r²SCAN+rVV10 on rescaled r²SCAN geometries gives boron trapped by the aluminum vacancy in AlMo3 [Pm-3n] (remark: not checked against measurements) a log10 of the vacancies per host atom needed to trap half of the B (100 °C) of -63.0, a log10 of the vacancies per host atom needed to trap half of the B (400 °C) of -35.2 and a log10 of the vacancies per host atom needed to trap half of the B (800 °C) of -22.3.

HSE06 on r²SCAN geometries predicts that an O atom (bonded to 1 In, 1 Ga and 1 Zn; 2.85 Å from the defect) at interstitial H (charge -1; as H on metal; nearest metals Ga at 1.6 Å, In at 2.1 Å, Zn at 2.9 Å, Zn at 3.4 Å and Zn at 3.4 Å) in amorphous In-Ga-Zn oxide (In:Ga:Zn = 1:2:1) (remark: such values missed their lab check; a learned potential made the glass; usually not the lowest form at this charge; includes a lasting rearrangement of the glass) has a quadrupole coupling C_Q of ¹⁷O of 5.30 MHz.

transition-state theory with Eckart tunneling on ωB97M-V//ωB97X-D3(BJ) predicts that the gas-phase abstraction Ru(Me-amd)2(CO)2 + OH → Ru(CH3NC(CH2)NCH3)(Me-amd)(CO)2 + H2O (Me-amd: N,N'-dimethylacetamidinate) (remark: not checked against measurements) has a log10 of the reaction probability per collision (100 °C, high-pressure limit) of -4.4, a log10 of the reaction probability per collision (200 °C, high-pressure limit) of -4.4, a log10 of the reaction probability per collision (300 °C, high-pressure limit) of -4.3 and a log10 of the reaction probability per collision (400 °C, high-pressure limit) of -4.2.

rev-vdW-DF2 predicts that Nb in place of one Si atom 1.9 Å below the Si-terminated PtSi(011) surface (axes b < a < c) has a height of Nb above the clean surface's top atoms of -1.87 Å, a displacement of Nb from the lattice site of 0.46 Å, a distance from Nb to the nearest Pt of 2.59 Å, a distance from Nb to the nearest Si of 2.73 Å, a Bader charge of Nb of 1.39 e and a largest displacement of a host atom of 0.89 Å.

HSE06 ΔSCF on r²SCAN+rVV10 geometries predicts that an N atom (bonded to 2 C and Hf, and to Si of the surface) of intact adsorbed Hf(NMe2)4 on Si0.5Ge0.5(100)-(2×1), with one Cl on each dimer atom (coverage 0.82 per nm²) (remark: its lab check passed, but had no case like this; one random arrangement of the alloy; at best metastable, as a reacted form is lower) has a core-level N 1s binding energy (from the vacuum level of the adsorbate-free surface, calibrated to one measured line) of 404.77 eV.

rev-vdW-DF2 predicts that N in place of one Ta atom 3.7 Å below the N-terminated ε-TaN(10-11) surface (N does not stay on-site when relaxed) (remark: metastable, as a structure with a displaced host atom lies over 1 eV lower) has a distance from N to the nearest Ta of 1.97 Å.

PBEsol on HSE06 geometries predicts that a nearest-neighbor Ti_Hf–Zr_Hf pair in monoclinic HfO2 [P21/c] (charge state -1, total spin 1/2, approximate point group C1) has a net spin on all the Hf atoms of 0.06 electrons, a net spin on all the O atoms of 0.11 electrons, a net spin on all the Ti atoms of 0.82 electrons and a net spin on all the Zr atoms of 0.01 electrons.

HSE06 gives a nearest-neighbor N_O–Zr_Al pair in alpha-Al2O3 (charge -1, spin 1/2, about C1 symmetry, nucleus: Al with 6 O at 1.80 to 2.02 Å, 3.21 Å from the atom with the most spin) a quadrupole coupling eQVzz/h of ²⁷Al of -4.76 MHz, a field-gradient asymmetry η of 0.68, a net spin on the atom (in its Voronoi cell) of 0.007 electrons, a net s spin on the atom (in its PAW sphere) of 0.001 electrons, a net p spin on the atom (in its PAW sphere) of 0.001 electrons and a net d spin on the atom (in its PAW sphere) of 0.002 electrons.

r²SCAN+rVV10 predicts that the reaction Al-O + H2 → Al-H + H-O of one molecule with one Al-O bond in amorphous phase of LaAlO3 (one representative site: d(Al–O) = 1.76 Å, attacked Al neighbors 4 O, leaving O neighbors 2 Al + 1 La, ∠Al–O–X = 113°, 125° from this bond) (remark: barely checked against measurements; a learned potential made the glass; other bonds change too; probably about 0.2 eV too low, to judge by coupled cluster on molecules; the search is unsure in glasses with a metal; the attacked bond doesn't fully break) has a transition-state energy (relative to the free gas and the empty glass) of 2.20 eV.

r²SCAN+rVV10//rev-vdW-DF2 gives the reaction HCN* → CH* + N* on Al-terminated Ni2Al3(10-11) (remark: the same calculation in rev-vdW-DF2 missed its lab check) an activation barrier from the adsorbed reactant of 1.40 eV and an energy of the transition state relative to the gas-phase reactant of -1.26 eV.

CCSD(T) with measured sublimation enthalpies gives the reaction Ru(C6H6)(chd)(g) + 3/2 HCHO(g) → Ru(s) + C6H6(g) + 3 C2H2(g) + 3/2 CO(g) + 5/2 H2(g) (chd: 1,3-cyclohexadiene) a reaction enthalpy at 298 K of 5.40 eV.

PBEsol on HSE06 geometries gives a nearest-neighbor Hf_Si–Hf_Si pair in α-quartz SiO2 (charge state +1, total spin 1/2, approximate point group C1) a net spin on all the Hf atoms of -0.02 electrons, a net spin on all the O atoms of 1.02 electrons and a net spin on all the Si atoms of 0.00 electrons.

LAK on r²SCAN geometries predicts that a Ga atom (with a share of the trapped electrons; neighbours O at 1.87, 1.91 and 1.94 Å; nearest metal Zn at 2.46 Å; 1.51 Å from the defect) at an O vacancy with one H 2.1 Å away (charge -1; as H on metal; the missing O was bonded to 1 Ga and 3 Zn; the metals nearest to the vacant site are Ga at 1.5 Å, Zn at 1.7 Å, Zn at 1.8 Å, Zn at 2.0 Å and Zn at 3.3 Å) in a-In–Ga–Zn–O with cation ratio In:Ga:Zn = 1:1:2 (remark: such values missed their lab check; a learned potential made the glass; it may ionize in a larger cell; metals trap two of the electrons, and in HSE06 such forms are almost never as stable as charge +1; the sign means little, as η is near 1) has a quadrupole coupling C_Q of ⁷¹Ga of -19.6 MHz and a field-gradient asymmetry η of 0.89.

HSE06 gives Co_Ti in rutile (TiO2) (charge -1, spin 2, about D2h symmetry, nucleus: O with 2 Ti at 1.93 to 1.94 Å and 1 Co at 1.97 Å, 1.97 Å from the atom with the most spin, mean of 2 alike) (remark: the ground state is unsure) a net p spin on the atom (in its PAW sphere) of 0.100 electrons.

rev-vdW-DF2 predicts that CH3CH2NHCH3 adsorbed on Co/Si-terminated CoSi2(110) (remark: this method missed its lab check on binding energies) has a harmonic free energy of adsorption at 10 Pa (200 °C) of 0.11 eV, a harmonic free energy of adsorption at 10 Pa (300 °C) of 0.37 eV and a harmonic free energy of adsorption at 10 Pa (400 °C) of 0.63 eV.

r²SCAN+rVV10 on rescaled rev-vdW-DF2 geometries predicts that Sb_Ti defect at a depth of 4.5 Å in Si-terminated C49-TiSi2(021) (a < c < b setting) (remark: the same calculation in rev-vdW-DF2 missed its lab check on pure metals; the real surface would probably be partly covered by its own adatoms; metastable, as a structure with a displaced host atom lies over 1 eV lower) has a substitution energy (Sb taken from gaseous SbH3 minus 3/2 H2, Ti returned to solid Ti) of 4.68 eV.